Simulation summary

Q: What does SCAN+rVV10 give for LiAl₃In₂S₄Se₄ in P-4 (remark: doubtful: it includes the strain energy of another functional's geometry)?
A: The formation energy is -1.02 eV per atom.